{"formula": "tetragonal BaMg6Sn2", "sg": "P4/mmm, No. 123", "xc": "r2SCAN meta-GGA", "imaginary dielectric function ε_2 (interband only) at 0.5 eV": 36, "imaginary dielectric function ε_2 (interband only) at 0.75 eV": 39, "imaginary dielectric function ε_2 (interband only) at 1 eV": 35, "imaginary dielectric function ε_2 (interband only) at 1.25 eV": 34, "imaginary dielectric function ε_2 (interband only) at 1.5 eV": 34, "imaginary dielectric function ε_2 (interband only) at 2 eV": 25}
{"formula": "monoclinic Na2SiO2(OH)2·5H2O", "sg": "P21, No. 4", "xc": "r2SCAN+rVV10", "first-order pressure coefficient of the electronic gap [meV/GPa]": 137, "theoretical derivative of the band gap with respect to ln V [eV]": -5.19, "theoretical V(∂E_g^dir/∂V) [eV]": -5.21, "bulk modulus [GPa]": 37.8}
{"formula": "tetragonal MnHfTiO6", "sg": "P42nm, No. 102", "xc": "r2SCAN+U", "average electron effective mass [mₑ]": 1.60}
{"formula": "tetragonal lanthanum(III) phosphate", "sg": "I41/a, No. 88", "xc": "r2SCAN meta-GGA", "2p-projected electron count per O site in the occupied bands": 4.9, "DOS-weighted average of E − E_VBM over occupied O 2p states [eV]": -2.53}
{"formula": "triclinic C12H20AuF6N4Sb", "sg": "P-1, No. 2", "xc": "r2SCAN+rVV10", "density-of-states mass of conduction electrons [mₑ]": 5.1, "conduction band effective density of states N_c at 300 K [cm^-3]": 2.9e+20, "energy separation between the two lowest conduction bands [eV]": 0.78, "hole effective mass m_p* [mₑ]": 4.3, "m_dh* [mₑ]": 6.7, "N_v at 300 K [cm^-3]": 4.3e+20}
{"formula": "orthorhombic ScFeSi2", "sg": "Pbam, No. 55", "xc": "r2SCAN meta-GGA", "average atomic basin volume of scandium from Bader analysis [Å³]": 10.3, "average atomic basin volume of iron from Bader analysis [Å³]": 12.6, "average atomic basin volume of silicon from Bader analysis [Å³]": 16.9}
{"formula": "hexagonal Ba2Au6Sn3", "sg": "P-62m, No. 189", "xc": "r2SCAN meta-GGA", "5p-projected electron count per Ba site in the occupied bands": 6.0, "centre of gravity of the occupied Ba 5p states with respect to the Fermi energy [eV]": -13.86, "5d-projected electron count per Au site in the occupied bands": 9.7, "centre of gravity of the occupied Au 5d states with respect to the Fermi energy [eV]": -4.49, "5s-projected electron count per Sn site in the occupied bands": 1.6, "centre of gravity of the occupied Sn 5s states with respect to the Fermi energy [eV]": -7.53}
{"formula": "tetragonal ScTiAl2", "sg": "P4/mmm, No. 123", "xc": "r2SCAN meta-GGA", "atomic volume [Å³/atom]": 17.9}
{"formula": "Ag5Ga4", "sg": "I4/mmm", "xc": "r2SCAN meta-GGA", "PDOS(E_F) of silver 4d orbitals per eV per atom of Ag": 0.049, "PDOS(E_F) of gallium 4s orbitals per eV per atom of Ga": 0.14, "PDOS(E_F) of gallium 4p orbitals per eV per atom of Ga": 0.33}
{"formula": "monoclinic CaAgBiSe3", "sg": "P21/m, No. 11", "xc": "r2SCAN+rVV10 shifted to the HSE06 gap", "refractive index extrapolated to infinite wavelength": 3.15, "ε_∞": 9.93, "RI at 589 nm": 3.78, "optical birefringence (λ → ∞)": 0.205, "birefringence at a wavelength of 589 nm": 0.371, "absorption threshold for vertical transitions at α = 1 μm⁻¹ [eV]": 2.08}
{"formula": "Y3CuZn3", "sg": "C2/m", "xc": "r2SCAN meta-GGA", "Bader partial charge averaged over Y sites [e]": 1.51, "Bader partial charge averaged over Cu sites [e]": -0.92, "Bader partial charge averaged over Zn sites [e]": -1.20}
{"formula": "triclinic LiCrV(P2O7)2", "sg": "P1, No. 1", "xc": "r2SCAN+U", "size of the Cr NMR quadrupolar coupling C_Q [MHz]": 6.93, "highest pure quadrupole resonance frequency of chromium [MHz]": 3.77, "principal EFG component V_zz at the V site [×10²¹ V/m²]": 6.63, "η of the EFG at V": 0.44, "size of the V NMR quadrupolar coupling C_Q [MHz]": 8.34, "highest pure quadrupole resonance frequency of vanadium [MHz]": 1.75}